Computed values

[PBEsol] C3Ge2Si5 (R3m): lattice constant a = 3.241 Å, c-axis length = 44.51 Å, mass per unit volume = 3.958 g/cm3, average nearest-neighbour interatomic distance = 1.990 Å, minimum first-shell distance around Ge = 2.303 Å, longest Ge–X distance (X = first-shell neighbor) = 2.403 Å
[PBEsol] Cu9Ni (P-6m2), under uniaxial strain of +1% in the [11-20] direction: lattice constant a = 2.503 Å, c-axis length = 20.66 Å, mass per unit volume = 9.280 g/cm3, average nearest-neighbour interatomic distance = 2.498 Å, minimum first-shell distance around Ni = 2.487 Å, longest Ni–X distance (X = first-shell neighbor) = 2.529 Å
[r2SCAN] N5Ti8 (P-4m2): lattice constant a = 4.187 Å, c-axis length = 8.595 Å, mass per unit volume = 4.991 g/cm3, average nearest-neighbour interatomic distance = 2.054 Å, minimum first-shell distance around N = 2.006 Å, longest N–X distance (X = first-shell neighbor) = 2.200 Å
[PBEsol] Al4Co2RhRu (Pmm2), under uniaxial strain of +1.5% in the [001] direction: lattice constant a = 2.915 Å, unit-cell parameter b = 4.085 Å, c-axis length = 16.61 Å, mass per unit volume = 7.218 g/cm3, average nearest-neighbour interatomic distance = 2.484 Å, minimum first-shell distance around Co = 2.438 Å
[PBEsol] Al3InLa2 (Pmm2), -1% isotropic strain within the (001) plane: lattice constant a = 3.785 Å, unit-cell parameter b = 4.645 Å, c-axis length = 8.190 Å, mass per unit volume = 5.461 g/cm3, average nearest-neighbour interatomic distance = 2.873 Å, minimum first-shell distance around In = 2.727 Å
[PBE] HgSeTeZn (Pmm2), +1% isotropic strain within the (100) plane: lattice constant a = 4.319 Å, unit-cell parameter b = 4.450 Å, c-axis length = 6.309 Å, mass per unit volume = 6.470 g/cm3, average nearest-neighbour interatomic distance = 2.629 Å, minimum first-shell distance around Se = 2.545 Å
[PBEsol] AlAuCu2 (Fm-3m): lattice constant a = 6.009 Å, mass per unit volume = 10.75 g/cm3, average nearest-neighbour interatomic distance = 2.602 Å, minimum first-shell distance around Cu = 2.602 Å, longest Cu–X distance (X = first-shell neighbor) = 2.602 Å
[PBE] As2In3P (P3m1): lattice constant a = 4.321 Å, c-axis length = 10.59 Å, mass per unit volume = 5.091 g/cm3, average nearest-neighbour interatomic distance = 2.629 Å
[PBE+U] K2NaFe2F7 (Ccce): lattice constant a = 5.845 Å, unit-cell parameter b = 21.47 Å, c-axis length = 5.846 Å
[PBE] COW2 (Cc), P = 2 GPa: lattice constant a = 5.748 Å, unit-cell parameter b = 10.03 Å, c-axis length = 5.907 Å, mass per unit volume = 15.43 g/cm3, average nearest-neighbour interatomic distance = 2.162 Å, minimum first-shell distance around O = 2.169 Å
[rev-vdW-DF2] Ge2InScTe5 (P3m1): lattice constant a = 4.211 Å, c-axis length = 17.00 Å, mass per unit volume = 5.998 g/cm3, average nearest-neighbour interatomic distance = 2.914 Å
[PBE+D3(BJ)] BiSb5Te9 (Cm): lattice constant a = 22.31 Å, unit-cell parameter b = 4.290 Å, c-axis length = 11.14 Å, mass per unit volume = 6.835 g/cm3, average nearest-neighbour interatomic distance = 3.035 Å, interaxial angle β in the conventional cell = 116.4 °
[PBE] zinc silicon nitride (P-6m2): lattice constant a = 3.347 Å, c-axis length = 4.265 Å, mass per unit volume = 4.875 g/cm3, average nearest-neighbour interatomic distance = 1.932 Å
[PBEsol] CdHgSSe (R3m): lattice constant a = 4.234 Å, c-axis length = 20.75 Å, mass per unit volume = 6.554 g/cm3, average nearest-neighbour interatomic distance = 2.570 Å, minimum first-shell distance around Hg = 2.544 Å, longest Hg–X distance (X = first-shell neighbor) = 2.635 Å
[PBEsol] AlCu (P2_1/m): lattice constant a = 6.199 Å, unit-cell parameter b = 2.703 Å, c-axis length = 6.761 Å, mass per unit volume = 5.571 g/cm3, average nearest-neighbour interatomic distance = 2.505 Å, interaxial angle β in the conventional cell = 107.7 °; vs observed: AlCu (body-centered orthorhombic): density 5.13 g/cm³
[PBE] GeSn (Fmmm), +3% isotropic strain within the (001) plane: lattice constant a = 5.647 Å, unit-cell parameter b = 6.284 Å, c-axis length = 11.07 Å, mass per unit volume = 6.470 g/cm3, average nearest-neighbour interatomic distance = 2.775 Å, minimum first-shell distance around Sn = 2.884 Å